Calculated properties

We ran PET-OMAD-S (machine-learned potential) on SnGeSb2 (P-3m1) (remark: doubtful: the cell and its end members may not have kept one structure) and found that its energy of mixing from GeSb and SnSb in the P63/mmc structure is 4.920 meV/atom.